Computed values

formula, symmetry, system, method, energy of substitution [eV]
cubic Ti6Ir7Al16, Fm-3m, "aluminum-site zinc (Zn_Al) (13-fold site), 1-in-16 replacement", PET-MAD-S 1.6 (machine-learned potential), 0.9
orthorhombic Nb6WIr, Amm2, "niobium-site tin (Sn_Nb) (site 1 of 4), 1-in-24 replacement", DFT-HSE06, 0.4